[DFT (r2SCAN)] YNbPt₂Sn₂ [Pmn2₁, No. 31]: elastic constant (C11) = 222 GPa, elastic constant (C12) = 85.4 GPa, elastic constant (C13) = 95.8 GPa, elastic constant (C22) = 206 GPa, elastic constant (C23) = 90.3 GPa, elastic constant (C33) = 208 GPa
[DFT (r2SCAN)] B₈O [Cm, No. 8]: elastic constant (C44) = 171 GPa, elastic constant (C55) = 194 GPa, elastic constant (C66) = 210 GPa, elastic constant (C15) = 24.7 GPa, elastic constant (C25) = -38.9 GPa, elastic constant (C35) = -3.2 GPa
[r2SCAN+U and PBEsol+U] Ba5Mo2O10 [Cc]: elastic constant (C44) = 29.3 GPa, elastic constant (C55) = 28.7 GPa, elastic constant (C66) = 27.9 GPa, elastic constant (C15) = 9.2 GPa, elastic constant (C25) = -0.1 GPa, elastic constant (C35) = 7.5 GPa
[DFT (r2SCAN)] BaSn₃O₄ [P-62c, No. 190]: elastic constant (C11) = 52.3 GPa, elastic constant (C12) = 30.9 GPa, elastic constant (C13) = 19.8 GPa, elastic constant (C33) = 135 GPa, elastic constant (C44) = 33.9 GPa
[DFT (r2SCAN)] Ag₂CdSiTeS₃ [Cm, No. 8]: elastic constant (C46) = -0.7 GPa
[DFT (r2SCAN)] InGa₂N₃ [Cmc2₁, No. 36]: elastic constant (C11) = 310 GPa, elastic constant (C12) = 128 GPa, elastic constant (C13) = 98.5 GPa, elastic constant (C22) = 308 GPa, elastic constant (C23) = 98.3 GPa, elastic constant (C33) = 324 GPa
[r2SCAN+rVV10 and r2SCAN] SrCl₂·6H₂O [P321, No. 150]: elastic constant (C11) = 44.9 GPa, elastic constant (C12) = 27.2 GPa, elastic constant (C13) = 15.0 GPa, elastic constant (C33) = 32.5 GPa, elastic constant (C44) = 12.2 GPa, elastic constant (C14) = 1.4 GPa
[r2SCAN and HSE06] SrLaZnRuO₆ [Pc, No. 7]: elastic constant (C44) = 78.9 GPa, elastic constant (C55) = 74.9 GPa, elastic constant (C66) = 51.8 GPa, elastic constant (C15) = -4.8 GPa, elastic constant (C25) = -0.2 GPa, elastic constant (C35) = 1.6 GPa
[r2SCAN+rVV10 and r2SCAN] aluminium thiophosphate (AlPS₄) [I222, No. 23]: elastic constant (C44) = 10.0 GPa, elastic constant (C55) = 8.2 GPa, elastic constant (C66) = 2.3 GPa
[r2SCAN+rVV10 and r2SCAN] beta-KBiP₂Se₆: elastic constant (C44) = 17.4 GPa, elastic constant (C55) = 13.0 GPa, elastic constant (C66) = 10.6 GPa, elastic constant (C15) = 1.1 GPa, elastic constant (C25) = 0.6 GPa, elastic constant (C35) = 2.7 GPa
[DFT (r2SCAN)] Cd₅(BO₃)₃F [Cm, No. 8]: elastic constant (C44) = 18.3 GPa, elastic constant (C55) = 33.6 GPa, elastic constant (C66) = 39.6 GPa, elastic constant (C15) = 12.9 GPa, elastic constant (C25) = 6.0 GPa, elastic constant (C35) = 5.9 GPa
[DFT (r2SCAN)] CdGaAsS [R3m, No. 160]: elastic constant (C11) = 111 GPa, elastic constant (C12) = 41.7 GPa, elastic constant (C13) = 38.8 GPa, elastic constant (C33) = 132 GPa, elastic constant (C44) = 25.5 GPa, elastic constant (C14) = -9.6 GPa
[DFT (r2SCAN)] RbBe₂F₅ [C2, No. 5]: elastic constant (C46) = -5.2 GPa
[r2SCAN+U and HSE06] CaV2O4 [C2221]: elastic constant (C44) = 110 GPa, elastic constant (C55) = 91.3 GPa, elastic constant (C66) = 139 GPa
[DFT (r2SCAN)] SrCaTi₂O₆ [Pmc2₁, No. 26]: elastic constant (C11) = 314 GPa, elastic constant (C12) = 123 GPa, elastic constant (C13) = 101 GPa, elastic constant (C22) = 291 GPa, elastic constant (C23) = 65.8 GPa, elastic constant (C33) = 257 GPa
[r2SCAN+U and HSE06] BaFe2F8 [C2]: elastic constant (C44) = 38.2 GPa, elastic constant (C55) = 28.3 GPa, elastic constant (C66) = 32.2 GPa, elastic constant (C15) = -15.8 GPa, elastic constant (C25) = -12.3 GPa, elastic constant (C35) = 3.1 GPa
[r2SCAN+rVV10 and r2SCAN] indium sesquiselenide (In₂Se₃) [Imm2, No. 44]: elastic constant (C11) = 68.9 GPa, elastic constant (C12) = 8.1 GPa, elastic constant (C13) = 20.4 GPa, elastic constant (C22) = 55.0 GPa, elastic constant (C23) = 23.2 GPa, elastic constant (C33) = 36.9 GPa
[r2SCAN+rVV10 and r2SCAN] strontium dithionate (SrS₂O₆) [R3, No. 146]: elastic constant (C11) = 31.1 GPa, elastic constant (C12) = 21.2 GPa, elastic constant (C13) = -1.5 GPa, elastic constant (C33) = 14.6 GPa, elastic constant (C44) = 2.1 GPa, elastic constant (C14) = -1.2 GPa
[DFT (r2SCAN)] Cu₂GaBSe₄ [I-4, No. 82]: elastic constant (C11) = 117 GPa, elastic constant (C12) = 60.8 GPa, elastic constant (C13) = 65.3 GPa, elastic constant (C33) = 117 GPa, elastic constant (C44) = 52.9 GPa, elastic constant (C66) = 52.9 GPa
[r2SCAN+U and HSE06] KCoPO₄·H₂O [Pc, No. 7]: elastic constant (C44) = 14.5 GPa, elastic constant (C55) = 23.5 GPa, elastic constant (C66) = 29.2 GPa, elastic constant (C15) = -10.1 GPa, elastic constant (C25) = -0.6 GPa, elastic constant (C35) = -0.7 GPa
[DFT (r2SCAN)] YWN₃ [Pmc2₁, No. 26]: elastic constant (C11) = 343 GPa, elastic constant (C12) = 182 GPa, elastic constant (C13) = 130 GPa, elastic constant (C22) = 270 GPa, elastic constant (C23) = 71.4 GPa, elastic constant (C33) = 202 GPa
[r2SCAN+rVV10 and r2SCAN] InSbSe [Cm, No. 8]: elastic constant (C11) = 68.1 GPa, elastic constant (C12) = 21.5 GPa, elastic constant (C13) = 19.6 GPa, elastic constant (C22) = 88.0 GPa, elastic constant (C23) = 24.9 GPa, elastic constant (C33) = 36.4 GPa
[DFT (r2SCAN)] ordered Mg₀.₅Zn₀.₅S [Cm, No. 8]: elastic constant (C11) = 119 GPa, elastic constant (C12) = 38.0 GPa, elastic constant (C13) = 49.5 GPa, elastic constant (C22) = 113 GPa, elastic constant (C23) = 52.7 GPa, elastic constant (C33) = 104 GPa
[DFT (r2SCAN)] BaSrMgSi₂O₇ [P2₁, No. 4]: elastic constant (C44) = 55.2 GPa, elastic constant (C55) = 46.1 GPa, elastic constant (C66) = 42.1 GPa, elastic constant (C15) = -2.4 GPa, elastic constant (C25) = 1.6 GPa, elastic constant (C35) = -2.9 GPa